| Crystal | Case | Theory | Remark | E_act vs. separately adsorbed reactants [eV] |
|---|---|---|---|---|
| reaction Ru(tmm)(CO)3* + O* → Ru(CH2C(CH)CH2)(CO)3* + OH* on Ru(10-11) | tmm: trimethylenemethane | rev-vdW-DF2 | this method missed its lab check | 1.35 |